First-principles data

With HISS, we obtain for an O vacancy with added H near the Al2O3/In0.5Ga0.5As(110) interface (0.3 Å into the amorphous Al2O3 from interface 1, the upper (110) face of In0.5Ga0.5As against Al2O3) (remark: one site in one model; includes a wider rearrangement of the stack; the passivant doesn't stay bonded at the defect; its depth differs with its charge; not checked against measurements) a reaction energy ΔE of passivation by atom exchange with H2 molecules, for a Fermi level in the middle of the In0.5Ga0.5As band gap (ΔE < 0 if exothermic) of -0.49 eV. With LAK on r2SCAN geometries, we obtain for an O atom (bonded to 1 Ga and 3 Zn; 3.40 Å from the defect) at an O vacancy holding one H (charge -1; as H on metal; the missing O was bonded to 1 Ga and 2 Zn; nearest metals Ga at 1.8 Å, Zn at 1.9 Å, Zn at 2.5 Å, Ga at 2.9 Å and Zn at 3.4 Å) in non-crystalline In–Ga–Zn oxide with [In]:[Ga]:[Zn] = 1:3:6 (remark: such values missed their lab check; a learned potential made the glass; it may ionize in a larger cell; metals trap two of the electrons, and in HSE06 such forms are almost never as stable as charge +1) a C_Q(¹⁷O) of 5.20 MHz. Calculations on Bi at the Σ9 (114)[1-10] symmetric tilt grain boundary in fcc Cu (one solute atom per 1.08 nm²) with RPBE (remark: only its sign in r2SCAN was checked against measurements) yield a change in ideal work of separation per segregant atom, Rice-Wang thermodynamic model, segregant at its most favourable site on either fracture surface (negative if embrittling) of -1.59 eV. Calculations on a C–Ti defect pair (C(O)–Ti(Hf)) in m-HfO2 (charge -1, spin 1/2, on the O site with 4 Hf at a mean 2.20 Å, about C1 symmetry, nucleus: Hf with 6 O at 2.03 to 2.26 Å and 1 C at 2.34 Å, 2.34 Å from the atom with the most spin) with HSE (remark: hardly checked against measurements for such a metal; this charge is never the stable one; the isotropic part lacks core polarization) yield a smallest-magnitude principal value of the ¹⁷⁷Hf hyperfine tensor of 88.8 MHz, a ¹⁷⁷Hf HFC principal value Aii (second largest in magnitude) of 90.5 MHz and a ¹⁷⁷Hf principal hyperfine coupling constant (largest in magnitude) of 131 MHz. With binary-encounter-Bethe (BEB) theory on G0W0 levels//ωB97X-D3(BJ), we obtain for gaseous RuH2Cl (name: chlorodihydridoruthenium) (remark: not checked against measurements; a species has a lower, rearranged form) a Maxwellian EII rate coefficient at kT_e = 2 eV of 4.7e-16 m³/s, a Maxwellian EII rate coefficient at kT_e = 3 eV of 3.4e-15 m³/s, a Maxwellian EII rate coefficient at kT_e = 5 eV of 2e-14 m³/s and a Maxwellian EII rate coefficient at kT_e = 10 eV of 9e-14 m³/s. With rev-vdW-DF2, we obtain for N at a subsurface interstitial site of Ru(10-11) (1.5 N atoms/nm², most stable site up to 2.15 Å deep) a N local vibrational mode (LVM) frequency, lowest of three, host frozen of 528 cm⁻¹, a middle of the three vibrational frequencies of N (host atoms fixed) of 626 cm⁻¹ and a wavenumber ν̃ of the highest of three localised nitrogen vibrations in a static lattice of 731 cm⁻¹. Calculations on H at an interstitial site in 2H-WS2 (net spin 1 μB at charge 0 and 0 μB at charge -1) with r²SCAN (remark: such barriers missed their lab check, and real ones can be far lower) yield a Marcus barrier for electron capture in charge state 0 of 0.03 eV and a non-radiative hole-capture barrier by Marcus theory, starting from charge state -1 of 1.67 eV. With r2SCAN on HSE06 geometries, we obtain for F on O's site next to Ti on Hf's site in HfZrO4 (Pc) (polar orthorhombic phase, Hf and Zr in alternate (001) planes, charge 0, spin 1/2, on the O site with 2 Hf and 1 Zr at a mean 2.11 Å, about C1 symmetry, nucleus: Ti with 6 O at 2.02 to 2.43 Å and 1 F at 2.15 Å, part of the defect and with the most spin) (remark: not checked against measurements) a ⁴⁷Ti quadrupolar coupling constant of 44.5 MHz. With HSE06-D3(BJ)//r2SCAN+rVV10 with a ωB97M-V cluster correction, we obtain for the etch step (*N)2(*NH)SiCl + H2O(g) → (*N)(*NH)SiCl(OH) + *NH (H2O breaking the Si-N back bond (to *N)) on Cl/NH-terminated β-Si3N4(0001) (6.0 Cl/nm², 6.0 NH/nm²) (1.50 nm² cell) (remark: not checked against measurements) an initial-state adsorption energy Ead (negative for binding) of -0.15 eV and an energy of the product state with respect to the non-interacting reactants of 0.57 eV. Calculations on the short-circuited Ni/PbZr0.5Ti0.5O3/Ni heterostructure (tetragonal P4mm film, all layers (001)-oriented) (17 cation planes thick, ending in PbO, ordered alloy, fcc Ni strained to fit the film, single domain, planes counted from the interface that the polarization points away from) with r2SCAN+rVV10 (remark: not checked against measurements; an interface reacted) yield an average Bader charge of the cations in cation plane 13 of 1.40 e, an average Bader charge of the cations in cation plane 14 of 2.45 e, an average Bader charge of the cations in cation plane 15 of 1.40 e, an average Bader charge of the cations in cation plane 16 of 2.45 e and an average Bader charge of the cations in cation plane 17 of 0.89 e. Calculations on an O atom (of a hydroxyl; neighbours Ga at 2.05 Å (which has 6 O), In at 2.26 Å (5 O), In at 2.34 Å (6 O); H at 0.991 Å; 0.99 Å from the defect) at interstitial H (charge +1; as a hydroxyl; nearest metals Ga at 2.7 Å, In at 2.7 Å, In at 2.8 Å, In at 2.9 Å and In at 3.0 Å) in non-crystalline In–Ga–Zn oxide with [In]:[Ga]:[Zn] = 4:1:1 with HSE06 on r2SCAN geometries (remark: such values missed their lab check; a learned potential made the glass; includes a lasting rearrangement of the glass) yield a C_Q(¹⁷O) of -4.79 MHz and an electric-field-gradient (EFG) asymmetry η of 0.69. With r2SCAN+rVV10, we obtain for the band of the antisymmetric C-H stretch of CH3 bonded to N (mixed with the symmetric C-H stretch of CH3 bonded to C; antisymmetric C-H stretch of CH2 bonded to C and N; the lower in wavenumber of 2 such; one mode per cell) at the reacting site after the step (O)2Hf(NEtMe)2* + H2O → (O)2Hf(NEtMe)(OH)* + HNEtMe (earlier: Hf(NEtMe)4 binds at O-H and loses NEtMe as HNEtMe, then the grafted group loses NEtMe as HNEtMe to another O-H) on a-SiO2 surface at a coverage of 4.1 OH/nm² (1.5 nm² cell) (remark: one small patch, and a learned potential made the glass; the product may have lower forms) a d_avg of the bonds involved in the stretching mode of 1.098 Å, a Cartesian spring constant between the bonded atoms along the internuclear axis of 28.1 eV/Å² and a contrib. of named motion to band of 43 %. Calculations on the band of the rock of CH3 bonded to Mo and Si (mixed with the rock of CH3 bonded to Si; the highest in wavenumber of 3 such; one mode per cell) at the reacting site after the step SiHMe3 → SiMe3* + H* on clean Mo(110) surface (1.1 nm² cell) with r2SCAN+rVV10 (remark: the product may have lower forms) yield a contrib. of named motion to band of 59 %. Calculations on an O vacancy (charge +1; the missing O was bonded to 2 In and 1 Zn; nearest metals In at 2.1 Å, Zn at 2.4 Å, Zn at 2.8 Å, Zn at 3.7 Å and Ga at 4.0 Å) in a-InGaZnO4 at a low density of 4.75 g/cm³ with HSE (remark: not checked against measurements; a learned potential made the glass) yield an Eq − ½(E_(q−1) + E_(q+1)) (> 0: charge state q never stable) of 0.14 eV. With BEEF-vdW on rev-vdW-DF2 geometries, we obtain for an ordered monolayer of the carboxylic acid C7HF5O2 (R-COOH → RCOO* + ½ H2, R = pentafluorophenyl) on bare Co(0001) surface (3.17 molecules per nm², 2 per cell) (remark: not checked against measurements) a ΔE_rxn per molecule (vs uncoated surface + gas, negative if favourable) of -1.14 eV and a substrate work function before coating of 5.14 eV. Calculations on a gain peak (mostly the O-H stretch of OH bonded to Hf) in the infrared difference spectrum (after less before, reacting groups only, field normal to the surface, 20 cm-1 line width) of the step O-H* + O-Hf(OH)3* → (O)2Hf(OH)2* + H2O (earlier: HfCl4 binds at O-H and loses Cl as HCl, then H2O replaces the grafted group's Cl with OH, releasing HCl (three times)) on hydroxylated α-Al2O3(0001) (15.3 bridging OH/nm²) (1.4 nm² cell) with r2SCAN+rVV10 (remark: not checked against measurements; the product may have lower forms) yield an IR intensity gained per cell (single-line equivalent at equal height) of 25 km/mol. Calculations on a free-standing 2.95 nm thick (001) film of NbAs (I41md) (20 atomic layers, unlike faces with the top one Nb-terminated, with 8.3 O atoms/nm² adsorbed in an ordered layer on the top face, 300 K, current along the less conductive in-plane <100> axis) with PBEsol + non-self-consistent spin-orbit coupling on rescaled r2SCAN geometries (remark: not checked against measurements) yield a ballistic electrical conductance per unit width with a rigid -0.2 eV shift of the Fermi level of 10.3 G₀/nm, a ballistic electrical conductance per unit width with a rigid -0.1 eV shift of the Fermi level of 8.03 G₀/nm, a ballistic electrical conductance per unit width with a rigid +0.1 eV shift of the Fermi level of 6.55 G₀/nm and a ballistic electrical conductance per unit width with a rigid +0.2 eV shift of the Fermi level of 9.25 G₀/nm. With PBEsol on r2SCAN+rVV10 geometries, we obtain for a shorted capacitor of polar (Pca21) Hf0.5Zr0.5O2 (001) between N-ended TiN(111) electrodes (8 cation planes thick, ordered alloy, rock-salt TiN strained to fit the film, abrupt single-domain model, polarization counted from cubic fluorite, with 1 O added for each outermost cation at its top interface, polarized away from the top interface) (remark: not checked against measurements; an electrode reconstructed; sensitive to spin) an electric field in the film perpendicular to the interfaces (positive in the polarisation direction) of 3.2 MV/cm. With HSE, we obtain for polar orthorhombic (Pca21) Hf0.25Zr0.75O2 with Ga on 6.25% of the cation sites and compensating vacancies on 1.56% of the O sites (stress-free, one quasi-random Zr23Hf7Ga2O63 cell) (remark: not checked against measurements) a unit-cell edge length a of 5.261 Å, a b-axis lattice parameter of 5.040 Å and a c-axis lattice parameter of 5.073 Å. Calculations on a surface Zr atom (bonded to 6 O and H; 1.8 Å below the adsorbate-free surface's top heavy atom) beside intact adsorbed SiH2(NHtBu)2 on hydroxyl-covered monoclinic ZrO2(-111) with a bridging OH density of 4.5 × 10¹⁴ cm⁻² (coverage 0.75 per nm²) with PBEsol ΔSCF on r2SCAN+rVV10 geometries (remark: its lab check passed, but had no case like this; a bond of the surface opens; less sure for a transition metal in a compound) yield a XPS chemical shift of Zr 3d5/2 from the substrate component of 0.04 eV. Calculations on an O atom (bonded to 1 In and 3 Zn; 2.65 Å from the defect) at an O vacancy holding one H (charge -1; as H on metal; the missing O was bonded to 2 In and 2 Zn; nearest metals Zn at 1.7 Å, In at 1.8 Å, Zn at 2.0 Å, In at 2.4 Å and In at 3.5 Å) in non-crystalline In–Ga–Zn oxide with [In]:[Ga]:[Zn] = 2:1:3 with r²SCAN (remark: such values missed their lab check; a learned potential made the glass; it may ionize in a larger cell; metals trap two of the electrons, and in HSE06 such forms are almost never as stable as charge +1) yield a C_Q(¹⁷O) of -2.84 MHz and an electric-field-gradient (EFG) asymmetry η of 0.50. With optB88-vdW//rev-vdW-DF2, we obtain for CH3(ad) on an Ir(111) slab preloaded with 1.9 acac ligands per nm² (1.61 nm² cell, acac: acetylacetonate) (remark: the same calculation in rev-vdW-DF2 missed its lab check on clean surfaces) a surface binding energy of the adsorbate, Eb (negative if bound) of -2.21 eV. With RPBE//rev-vdW-DF2, we obtain for Al(CH3CH(CH2)CH3)2(Me-amd)/RuAl(110) (Al/Ru-terminated) (Me-amd: N,N'-dimethylacetamidinate) (remark: the same calculation in rev-vdW-DF2 missed its lab check) a surface binding energy of the adsorbate, Eb (negative if bound) of 0.33 eV and a ΔE_form (ref. Al(s), CH4(g), NH3(g), H2(g)) of 11.16 eV. Calculations on Ga-vacancy defect near the interface of a pseudomorphically strained Al0.25Ga0.75N epilayer on GaN(0001) (1.0 Å into the GaN from interface 1, the Ga face, (0001), of GaN against Al0.25Ga0.75N, at a site bonded to 4 N) with r²SCAN (remark: one site in one model; one charge is only metastable; the defect moves or rebonds away from this site; a broken-symmetry spin state; the same calculation in HSE06 missed its lab check) yield a defect transition level (+2/+1) above EV of GaN of -0.14 eV. Calculations on LiF (Fm-3m, cubic) (in tension along [111], other stresses relaxed) with r²SCAN yield a length of the most stretched Li–F bond at 12.5% tensile strain of 2.069 Å and a length of the most stretched Li–F bond at 15% tensile strain of 2.087 Å. With DD-RSH-CAM, we obtain for Mg at the Al position in rhombohedral AlLaO3 a nearest-neighbor Mg-O distance (charge state +1) of 1.95 Å, a displacement of Mg from the lattice site in charge state +1 of 0.07 Å, a nearest-neighbor Mg-O distance (charge state -1) of 2.00 Å and a displacement of Mg from the lattice site in charge state -1 of 0.00 Å. Calculations on the reaction RhF6* → RhF5* + F* on Rh(111) precovered with 9.9 F per nm² (1.01 nm² cell) with RPBE//rev-vdW-DF2 yield a transition-state energy relative to the adsorbed reactant of 1.47 eV. Calculations on the removal of one surface atom as WO2Br2(g) on HBr-dosed m-WO3(001), initially clean, at an uptake of 5.5 HBr nm⁻² (1.08 nm² cell) with HSE06//r2SCAN+rVV10 (remark: not checked against measurements; an upper bound) yield a lowest-energy removal cost among the sites examined, any ligands taken off the surface of 2.84 eV. Calculations on a Si atom (bonded to 4 O at 1.59 to 1.64 Å; 2.2 Å from the defect's centre; 1.5 Å into the amorphous SiO2 from the interface) at an O vacancy (charge +2; 0.6 Å into the amorphous SiO2 from the interface) in a stack of orthorhombic Hf0.5Zr0.5O2(100) on amorphous SiO2 with HSE (remark: one small model of the interface; the alloy is an ordered stand-in; includes a wider rearrangement of the stack; atoms move off their sites) yield a ground-state IAO charge of Si of 1.78 e. With r²SCAN, we obtain for a Li–Si defect pair (Li(Zn)–Si(Zn)) in wurtzite ZnO (charge +1, Cs symmetry, local vibrational mode: the 6th highest of 8 found about its light atoms, in a phonon gap) (remark: its lab check passed, but had no case like this; further local modes may be missing) a mode frequency (harmonic) of 351 cm⁻¹ and a harmonic wavenumber after ¹⁶O → ¹⁸O isotopic substitution of one oxygen atom 1.95 Å from the defect's lithium of 344 cm⁻¹. Calculations on a free-standing (001) film of 6 cation layers cut from antipolar orthorhombic (Pbca) HfO2 (indexed on a 10.0 × 5.2 × 5.0 Å cell, bare, doped with 1 Si for Hf per 52 Å² cell, dopants in the middle layers) with PBEsol on r2SCAN+rVV10 geometries (remark: not checked against measurements) yield a Si incorporation energy with uptake of α-cristobalite SiO2 and release of monoclinic HfO2 of 2.004 eV per Si and a vacuum-level step change abs(ΔE_vac(doped) − ΔE_vac(undoped)) of 0.08 eV. Calculations on a surface Ta atom (bonded to 5 N, and to C of the adsorbate; 0.6 Å below the adsorbate-free surface's top heavy atom) beside intact adsorbed CF3COOH on bare cubic TaN(100), distorted (coverage 0.65 per nm²) with r2SCAN+rVV10 (remark: the thin slab distorts; the surface is metastable, as it has a lower form) yield a smallest bond length d(Ta–N) of 2.21 Å, a d_max(Ta–N) of 2.30 Å and an interatomic distance of the Ta-C bond (substrate to adsorbate) of 2.27 Å.